Task: estimate the AM05 result for Cd4MgSTe4 (R3m).
Answer: calculated minimum direct band gap 0.406 eV